r2SCAN predicts that an O atom (bonded to 2 In and 1 Ga; 3.50 Å from the defect) at interstitial H (charge +1; as a hydroxyl; nearest metals Ga at 2.5 Å, In at 2.6 Å, In at 2.6 Å, In at 2.9 Å and In at 2.9 Å) in amorphous indium-gallium oxide (1:2 In:Ga) (remark: not checked against measurements; a learned potential made the glass; includes a lasting rearrangement of the glass; without the cell's charged background, about 0.2 eV higher per unit of positive charge; with the core hole its sign may differ) has an initial-state chemical shift of the O 1s binding energy from its mean in the defect-free film of -0.50 eV and a defect-induced initial-state shift in the O 1s binding energy of the same atom of 0.03 eV. r2SCAN predicts that an O atom (bonded to 3 In and 1 Zn; 3.97 Å from the defect) at an O vacancy holding two H (charge +2; as one H on metal and a hydroxyl; the missing O was bonded to 2 In, 1 Ga and 1 Zn; nearest metals In at 1.6 Å, Ga at 2.4 Å, In at 2.5 Å, Zn at 2.8 Å and In at 3.7 Å) in amorphous In-Ga-Zn oxide (In:Ga:Zn = 4:1:1) (remark: not checked against measurements; a learned potential made the glass; without the cell's charged background, about 0.2 eV higher per unit of positive charge; with the core hole its sign may differ) has an initial-state chemical shift of the O 1s binding energy from its mean in the defect-free film of -0.20 eV and a defect-induced initial-state shift in the O 1s binding energy of the same atom of -0.24 eV. r2SCAN gives an O atom (bonded to 3 In and 2 Ga; 3.25 Å from the defect) at an O vacancy holding one H (charge +1; as H on metal; the missing O was bonded to 2 In, 1 Ga and 1 Zn; nearest metals Ga at 2.0 Å, In at 2.3 Å, Zn at 2.3 Å, In at 2.4 Å and Zn at 3.3 Å) in a-InGaZnO4 (remark: not checked against measurements; a learned potential made the glass; without the cell's charged background, about 0.2 eV higher per unit of positive charge; with the core hole its sign may differ) an initial-state chemical shift of the O 1s binding energy from its mean in the defect-free film of 0.57 eV and a defect-induced initial-state shift in the O 1s binding energy of the same atom of 0.12 eV. r2SCAN gives an O atom (bonded to 2 In and 1 Zn; to 2 In and 2 Zn without the defect; 2.37 Å from the defect) at an O vacancy (charge 0; the missing O was bonded to 1 In, 1 Ga and 2 Zn; nearest metals Zn at 1.7 Å, In at 1.7 Å, Ga at 2.0 Å, Zn at 2.4 Å and Zn at 3.5 Å) in amorphous mixed oxide of indium, gallium and zinc in the atomic proportions 2:1:3 (remark: not checked against measurements; a learned potential made the glass; it may ionize in a larger cell; includes a lasting rearrangement of the glass; with the core hole its sign may differ) an initial-state chemical shift of the O 1s binding energy from its mean in the defect-free film of -0.52 eV and a defect-induced initial-state shift in the O 1s binding energy of the same atom of -0.19 eV.